Calculated properties

In3La2YGa3 in Amm2 / r²SCAN / avg. distance from La to its 11 NNs: 3.361 Å
La2LuNiAl3Ge2 in Amm2 / r²SCAN / avg. distance from La to its 11 NNs: 3.257 Å